{"formula": "Y2Zr2O7", "sg": "Fd-3m, No. 227", "xc": "r2SCAN meta-GGA", "calculated density [g cm⁻³]": 5.43, "signed distance to the hull of all other phases (positive above) [meV atom⁻¹]": 55, "cohesive energy of the solid [eV per atom]": 7.37}
{"formula": "Sc3RuBr4", "sg": "Pnma", "xc": "r2SCAN meta-GGA", "calculated density [g cm⁻³]": 4.30, "signed distance to the hull of all other phases (positive above) [meV atom⁻¹]": 39, "cohesive energy of the solid [eV per atom]": 4.44, "D(E_F) [per eV per atom]": 0.23}